Calculated properties

- Zn4OS3 (P-43m): r2SCAN meta-GGA bulk over shear modulus 2.49, longitudinal sound speed 5.59 km/s, transverse sound speed 2.86 km/s, mean sound speed 3.20 km/s, Debye temperature 368 K, minimum lattice thermal conductivity 0.94 W/(m K)
- rhombohedral RaPb2As2 (R-3m): HSE06 hybrid DFT calculated band gap 0.19 eV
- orthorhombic MgNiSn2 (Cmcm): r2SCAN meta-GGA states at the Fermi level 0.37 per eV per atom
- orthorhombic vanadium dioxide (Pbca): r²SCAN+U effective density of valence states at 300 K 6.1e+19 per cm³, distance to the next valence band of its spin 0.03 eV, distance to the valence top of the other spin 1.74 eV
- triclinic C8H8Cl3N3O4S2 (P-1): r²SCAN with spin–orbit coupling r2SCAN gap with the coupling 3.53 eV
- rhombohedral CaHfSb2 (R3m): r²SCAN+rVV10 wavelength (dip in reflectance) 610 nm, reflectance (dip in reflectance) 34 %
- CaRhIn5 (P4/mmm): r2SCAN meta-GGA nearest neighbours (Rh–In) 2.76 Å, nearest neighbours (In–In) 2.97 Å, nearest neighbours (Ca–In) 3.25 Å
- tetragonal Ca2Ir3PdGe4 (P-4m2): r2SCAN meta-GGA colour CIELAB (L*) 81, colour CIELAB (a*) 4, colour CIELAB (b*) 10, colour CIELAB (C*) 10
- monoclinic KYCl4 (P2/c): r²SCAN+rVV10 energy above hull 47 meV/atom, cohesive energy 4.32 eV/atom, density 2.53 g/cm³
- rhombohedral AuSbS2 (R-3m): r²SCAN+rVV10 band centre from the valence band top (filled shells, S 3p) -3.65 eV
- Gd5Y11O24 (P1): r2SCAN meta-GGA electron effective mass 0.65 electron masses
- monoclinic Ni2Te3O8 (C2/c): HSE06 hybrid DFT calculated least direct gap 4.43 eV, calculated band gap with spin-orbit coupling 4.34 eV
- Sb2(HPO3)3 (P-1): r2SCAN meta-GGA hole mass (at 13° from the normal to the ac plane) 1.5 m_e, hole mass (at 12° from the normal to the bc plane) 2.2 m_e, hole mass (at 11° from c) 5.8 m_e
- trigonal potassium indium tungstate (P-3m1): r2SCAN meta-GGA quadrupole coupling size (In) 48.1 MHz, highest NQR line (In) 8.02 MHz, field gradient Vzz (W) 3.48 ×10²¹ V/m², field gradient's asymmetry (W) 0.00
- orthorhombic CsMg3ZnP3 (Pmm2): HSE06 hybrid DFT calculated band gap 1.98 eV
- half-Heusler ScNiSb (F-43m): r²SCAN with spin–orbit coupling valence split off energy 0.10 eV, valence spin splitting 0.00 meV, conduction spin splitting 3 meV, conduction spin splitting coefficient α 0.14 eV Å